## Ca₈Pt₂In [C2/m]
r²SCAN results
principal EFG component Vzz at the In site: 1.13 ×10²¹ V/m²
In-site field-gradient asymmetry parameter: 0.50
In NQCC (absolute value): 21.1 MHz
highest In NQR frequency: 3.44 MHz

## YMg7 [I4/mmm]
r²SCAN results
principal EFG component Vzz at the Y site: 1.82 ×10²¹ V/m²
Y-site field-gradient asymmetry parameter: 0.00

## C₈H₄BrN₂OTl [P2₁/c]
r2SCAN+rVV10 results
principal EFG component Vzz at the Br site: 72.7 ×10²¹ V/m²
Br-site field-gradient asymmetry parameter: 0.08
Br NQCC (absolute value): 542 MHz
highest Br NQR frequency: 271 MHz

## Ba₅Mn₃O₁₂Cl apatite
r2SCAN+U results
principal EFG component Vzz at the Mn site: -0.88 ×10²¹ V/m²
Mn-site field-gradient asymmetry parameter: 0.28
Mn NQCC (absolute value): 7.06 MHz
highest Mn NQR frequency: 2.09 MHz
principal EFG component Vzz at the Cl site: 2.44 ×10²¹ V/m²
Cl-site field-gradient asymmetry parameter: 0.00

## Y₆Bi₃SbTe₂ [C2/m]
r2SCAN+rVV10 results
principal EFG component Vzz at the Sb site: -1.53 ×10²¹ V/m²
Sb-site field-gradient asymmetry parameter: 0.83
Sb NQCC (absolute value): 20.1 MHz
highest Sb NQR frequency: 5.46 MHz
principal EFG component Vzz at the Te site: -1.95 ×10²¹ V/m²
Te-site field-gradient asymmetry parameter: 0.45

## KCd(NO₂)₃ [R3]
r²SCAN results
principal EFG component Vzz at the N site: -11.0 ×10²¹ V/m²
N-site field-gradient asymmetry parameter: 0.32
N NQCC (absolute value): 5.42 MHz
highest N NQR frequency: 4.49 MHz

## SrYCuTe3 [Cmcm]
r2SCAN+rVV10 results
principal EFG component Vzz at the Cu site: 0.70 ×10²¹ V/m²
Cu-site field-gradient asymmetry parameter: 0.68
Cu NQCC (absolute value): 3.73 MHz
highest Cu NQR frequency: 2.00 MHz

## lanarkite (Pb₂O(SO₄))
r²SCAN results
principal EFG component Vzz at the S site: 0.47 ×10²¹ V/m²
S-site field-gradient asymmetry parameter: 0.93
S NQCC (absolute value): 0.784 MHz
highest S NQR frequency: 0.444 MHz